pristine Ru(0001) against a methylated amorphous SiO<sub>2</sub> model of SiOCH bearing 2.8 Si-CH<sub>3</sub> and 1.4 OH groups per nm², initial uptake of tricarbonyl(trimethylenemethane)ruthenium after the inhibitor benzaldehyde (100 Pa; a full layer wherever it stays), P<sub>prec</sub> = 10 Pa | transition-state theory on rev-vdW-DF2//r2SCAN+rVV10 (no better than guessing on published processes) (remark: this method missed its lab check on sticking probabilities; first steps on ideal surfaces, not a film's selectivity; one patch of a glass that a learned potential made; the limits are for a further step that takes 1 s or no time; the slab may have a lower form; this approach missed its lab check on selectivity; uptake on Ru(0001) may be too high; uptake on SiOCH is rough) | lower limit of log10 of the uptake-rate ratio Ru(0001)/SiOCH at 250 °C: -6.6 | lower limit of log10 of the uptake-rate ratio Ru(0001)/SiOCH at 350 °C: -5.7 | upper bound on log10 of the uptake-rate ratio, Ru(0001) to SiOCH, at 250 °C: -4.3 | upper bound on log10 of the uptake-rate ratio, Ru(0001) to SiOCH, at 350 °C: -1.5
amorphous indium-gallium oxide (1:5 In:Ga), H atom (neighbours Ga at 1.56 Å (which has 4 O), Ga at 2.03 Å (5 O); nearest O at 2.32 and 2.45 Å) at interstitial H (charge -1; as H on metal; nearest metals Ga at 1.6 Å, Ga at 2.0 Å, Ga at 2.4 Å, In at 3.1 Å and Ga at 3.2 Å) | r²SCAN (remark: such values missed their lab check, which had only other elements; a learned potential made the glass; usually not the lowest form at this charge) | ²H quadrupole coupling C_Q (eQV_zz/h): 0.069 MHz | EFG asymmetry parameter η: 0.52
the reaction Mo(C6H6)(CO)3* → Mo(cyclo[CCHCHCHCHCH])(CO)3* + H* on Mo(110) | harmonic transition-state theory on optB88-vdW//rev-vdW-DF2 (remark: the same calculation in rev-vdW-DF2 missed its lab check on barriers; it probably has a faster way to split) | base-10 logarithm of the forward reaction rate constant in s⁻¹ at 200 °C: 3.9 | base-10 logarithm of the forward reaction rate constant in s⁻¹ at 300 °C: 5.8 | base-10 logarithm of the forward reaction rate constant in s⁻¹ at 400 °C: 7.2 | log10(k<sub>rev</sub>/s⁻¹) at 300 °C, per site at unit coverages: 1.9 | log10 γ at 300 °C, γ = reaction probability per gas-surface collision: 0.0
amorphous In-Ga-Zn oxide (In:Ga:Zn = 2:1:1), Ga atom (neighbours O at 1.78, 1.80 and 1.85 Å; nearest metal In at 3.04 Å; 2.18 Å from the defect) at an O vacancy (charge +1; the missing O was bonded to 3 In and 1 Ga; nearest metals In at 1.9 Å, Ga at 2.2 Å, In at 2.7 Å, In at 3.4 Å and In at 3.6 Å) | LAK on r2SCAN geometries (remark: a learned potential made the glass; this form is never the stable one in HSE06) | l = 0 component of the spin population in the atom's PAW augmentation sphere: 0.029 electrons | p contribution to the atom's net spin in its projector augmented-wave (PAW) sphere: 0.054 electrons | spin-up minus spin-down d occupation in the atom's PAW sphere: 0.015 electrons